Computed values

compound  system  theory  remark  result
InGaZnO<sub>4</sub> (amorphous, low density, 4.75 g/cm³)  nearest metal to an H on metal at an O vacancy holding one H (charge -1; with two electrons trapped on metals)  r2SCAN ΔSCF  not checked against measurements; a learned potential made the glass; without the cell's charged background, about 0.2 eV higher per unit of positive charge; some sites may ionize in a larger cell; most sites are probably less stable than at charge +1  average Zn 2p chemical shift at 4 zinc sites from the mean zinc binding energy in the defect-free film -0.16 eV; Zn 2p CLS (min. of 4 Zn sites, site BE minus average Zn BE in the defect-free film) -0.75 eV; E<sub>b</sub>(Zn 2p, highest of 4 Zn sites) − E<sub>b</sub>(Zn 2p, defect-free film mean) 0.33 eV
amorphous oxide with a metal composition of In:Ga:Zn = 1:1:2  Zn atom (neighbours O at 1.89, 1.90 and 2.06 Å; H at 1.71 Å; nearest metal Zn at 3.08 Å; 1.71 Å from the defect) at an O vacancy holding one H (charge +1; as H on metal; the missing O was bonded to 2 In and 2 Zn; nearest metals Zn at 1.8 Å, In at 2.1 Å, In at 2.3 Å, Zn at 2.5 Å and In at 3.1 Å)  HSE06 ΔSCF on r2SCAN geometries  not checked against measurements; a learned potential made the glass; without the cell's charged background, about 0.2 eV higher per unit of positive charge  Zn 2p core-level binding energy shift relative to the Zn average in the defect-free film 0.30 eV